{"compound": "GaNaPH", "space_group": "P3m1, no. 156", "method": "r2SCAN meta-GGA", "ab-plane effective electron mass [m0]": 0.27, "electron mass parallel to the c-axis [m0]": 0.55}
{"compound": "Zn8Ir2Ni", "space_group": "Immm, no. 71", "method": "r2SCAN meta-GGA", "electric field gradient V_zz at Ni [×10²¹ V/m²]": 1.16, "asymmetry parameter of the electric field gradient at Ni": 0.43, "Ni quadrupolar coupling magnitude [MHz]": 4.53, "position of the highest-frequency peak in the nickel NQR spectrum [MHz]": 2.34}
{"compound": "ZnGa2Te2Se2", "space_group": "P1", "method": "r2SCAN+rVV10", "Pugh's ratio B/G": 1.66, "longitudinal elastic wave velocity (v_l) [km/s]": 3.71, "transverse elastic wave velocity v_t [km/s]": 2.14, "mean acoustic wave velocity [km/s]": 2.38, "T_Debye [K]": 237, "κ_L,min [W m-1 K-1]": 0.50}
{"compound": "C4H10Cl2N6O4Zn", "space_group": "P2_1/c, no. 14", "method": "r2SCAN+rVV10", "mean atoms-in-molecules (AIM) basin volume for Zn [Å³]": 9.0, "mean atoms-in-molecules (AIM) basin volume for C [Å³]": 3.8, "mean atoms-in-molecules (AIM) basin volume for O [Å³]": 15.0, "mean atoms-in-molecules (AIM) basin volume for N [Å³]": 15.1, "mean atoms-in-molecules (AIM) basin volume for H [Å³]": 2.9, "mean atoms-in-molecules (AIM) basin volume for Cl [Å³]": 31.7}